At the r2SCAN+rVV10 level, EuHgBr₂ (#166) shows a m*_DOS (electrons) of 2.4 m₀, an effective density of states at the conduction band edge at 300 K of 9.2e+19 cm^-3, an E(next same-spin CB) − E(lowest CB) of 0.50 eV, an E_CBM(opposite spin) − E_CBM of 0.36 eV, a mh* of 18 m₀ and a density-of-states mass md* for holes of 16 m₀. According to r2SCAN+U+rVV10, KTl3Co2Cl8 (P-3m1) has a m*_DOS (electrons) of 11 m₀, an effective density of states at the conduction band edge at 300 K of 8.8e+20 cm^-3, an E(next same-spin CB) − E(lowest CB) of 0.00 eV, a mh* of 9.7 m₀, a density-of-states mass md* for holes of 9.1 m₀ and an effective density of states in the valence band at 300 K of 6.9e+20 cm^-3. According to r2SCAN+rVV10, C₁₄H₃₀N₈O₄Pt (#2) has a m*_DOS (electrons) of 3.3 m₀, an effective density of states at the conduction band edge at 300 K of 1.5e+20 cm^-3, an energy separation between the two lowest conduction bands of 0.51 eV, a mh* of 18 m₀, a density-of-states mass md* for holes of 14 m₀ and an effective density of states in the valence band at 300 K of 1.4e+21 cm^-3. At the r2SCAN+rVV10 level, KSr₂NpBr₈ (#10) shows a m*_DOS (electrons) of 17 m₀, an effective density of states at the conduction band edge at 300 K of 1.8e+21 cm^-3, an E(next same-spin CB) − E(lowest CB) of 0.10 eV, an E_CBM(opposite spin) − E_CBM of 0.79 eV, a mh* of 25 m₀ and a density-of-states mass md* for holes of 7.2 m₀. At the r2SCAN+U level, ZnFeGeO₄ (#91) shows a m*_DOS (electrons) of 0.31 m₀, an effective density of states at the conduction band edge at 300 K of 4.4e+18 cm^-3, an E(next same-spin CB) − E(lowest CB) of 1.66 eV, a mh* of 7.2 m₀, a density-of-states mass md* for holes of 5.7 m₀ and an effective density of states in the valence band at 300 K of 3.4e+20 cm^-3. At the r2SCAN level, Cs2Sr2NpO6 (C2/m) shows a m*_DOS (electrons) of 7.3 m₀, an effective density of states at the conduction band edge at 300 K of 4.9e+20 cm^-3, an E(next same-spin CB) − E(lowest CB) of 0.00 eV, an E_CBM(opposite spin) − E_CBM of 0.12 eV, a density-of-states mass md* for holes of 28 m₀ and an effective density of states in the valence band at 300 K of 3.8e+21 cm^-3. According to r2SCAN+U, MnSc2TeO8 (Cmmm) has a m*_DOS (electrons) of 2.6 m₀, an effective density of states at the conduction band edge at 300 K of 1.1e+20 cm^-3, an E(next same-spin CB) − E(lowest CB) of 1.12 eV, a mh* of 2.0 m₀, a density-of-states mass md* for holes of 2.0 m₀ and an effective density of states in the valence band at 300 K of 7.1e+19 cm^-3. According to r2SCAN, PuTiO5 (C2/m) has a m*_DOS (electrons) of 20 m₀, an effective density of states at the conduction band edge at 300 K of 2.3e+21 cm^-3, an E(next same-spin CB) − E(lowest CB) of 0.41 eV, a mh* of 5.7 m₀, a density-of-states mass md* for holes of 12 m₀ and an effective density of states in the valence band at 300 K of 1.1e+21 cm^-3. At the r2SCAN+U level, Cu₂CoF₉ (#12) shows a m*_DOS (electrons) of 3.4 m₀, an effective density of states at the conduction band edge at 300 K of 1.6e+20 cm^-3, an E(next same-spin CB) − E(lowest CB) of 0.22 eV, a mh* of 14 m₀, a density-of-states mass md* for holes of 9.1 m₀ and an effective density of states in the valence band at 300 K of 6.8e+20 cm^-3. According to r2SCAN+rVV10, MgMn₃Se₄ (#31) has a m*_DOS (electrons) of 8.3 m₀, an effective density of states at the conduction band edge at 300 K of 6e+20 cm^-3, an E(next same-spin CB) − E(lowest CB) of 0.00 eV, a mh* of 0.95 m₀, a density-of-states mass md* for holes of 1.6 m₀ and an effective density of states in the valence band at 300 K of 5.1e+19 cm^-3. According to r2SCAN, Li2PaNpN4 (I-4m2) has a m*_DOS (electrons) of 9.5 m₀, an effective density of states at the conduction band edge at 300 K of 7.3e+20 cm^-3, an E(next same-spin CB) − E(lowest CB) of 0.04 eV, a mh* of 3.1 m₀, a density-of-states mass md* for holes of 3.2 m₀ and an effective density of states in the valence band at 300 K of 1.4e+20 cm^-3. According to r2SCAN, AgMg2GaS4 (I-42m) has a m*_DOS (electrons) of 0.25 m₀, an effective density of states at the conduction band edge at 300 K of 3.1e+18 cm^-3, an energy separation between the two lowest conduction bands of 0.90 eV, a mh* of 2.9 m₀, a density-of-states mass md* for holes of 6.8 m₀ and an effective density of states in the valence band at 300 K of 4.5e+20 cm^-3.